First-principles data

Formula & Space group & Theory & Result \\
\hline
Ti6O11(OH)2 & C2/m, #12 & r2SCAN meta-GGA & mean phonon frequency ⟨ω⟩ for Ti atoms 325 1/cm; mean phonon frequency ⟨ω⟩ for O atoms 434 1/cm; mean phonon frequency ⟨ω⟩ for H atoms 1576 1/cm \\
Sr2LaCoMnO7 & Cm, #8 & r2SCAN+U & average phonon frequency 285 1/cm; equivalent Debye temperature for the first phonon frequency moment 547 K; largest phonon band gap 0 1/cm; zero-point energy 53.1 meV/atom; heat capacity per unit mass at constant volume and 298 K 0.464 kJ/(kg K) \\
3C-SrIrO3 & - & r2SCAN meta-GGA & mean phonon frequency ⟨ω⟩ for Sr atoms 144 1/cm; mean phonon frequency ⟨ω⟩ for Ir atoms 175 1/cm; mean phonon frequency ⟨ω⟩ for O atoms 386 1/cm \\
SrZn(SO4)2 & R-3, #148 & r2SCAN meta-GGA & mean phonon frequency ⟨ω⟩ for Sr atoms 102 1/cm; mean phonon frequency ⟨ω⟩ for Zn atoms 161 1/cm; mean phonon frequency ⟨ω⟩ for S atoms 689 1/cm; mean phonon frequency ⟨ω⟩ for O atoms 514 1/cm \\
Na2MoO2F4 & P21/c, #14 & r2SCAN meta-GGA & mean phonon frequency ⟨ω⟩ for Na atoms 189 1/cm; mean phonon frequency ⟨ω⟩ for Mo atoms 282 1/cm; mean phonon frequency ⟨ω⟩ for O atoms 442 1/cm; mean phonon frequency ⟨ω⟩ for F atoms 293 1/cm \\
BaBiMgF7 & P21/c & r2SCAN meta-GGA & mean phonon frequency ⟨ω⟩ for Ba atoms 92 1/cm; mean phonon frequency ⟨ω⟩ for Bi atoms 109 1/cm; mean phonon frequency ⟨ω⟩ for Mg atoms 346 1/cm; mean phonon frequency ⟨ω⟩ for F atoms 256 1/cm \\
BaCu(CO3)F2 & P63/m, #176 & r2SCAN meta-GGA & mean phonon frequency ⟨ω⟩ for Ba atoms 92 1/cm; mean phonon frequency ⟨ω⟩ for Cu atoms 190 1/cm; mean phonon frequency ⟨ω⟩ for C atoms 1008 1/cm; mean phonon frequency ⟨ω⟩ for O atoms 518 1/cm; mean phonon frequency ⟨ω⟩ for F atoms 259 1/cm \\
SrHfGe2O7 & C2 & r2SCAN meta-GGA & mean phonon frequency ⟨ω⟩ for Sr atoms 142 1/cm; mean phonon frequency ⟨ω⟩ for Hf atoms 161 1/cm; mean phonon frequency ⟨ω⟩ for Ge atoms 306 1/cm; mean phonon frequency ⟨ω⟩ for O atoms 459 1/cm \\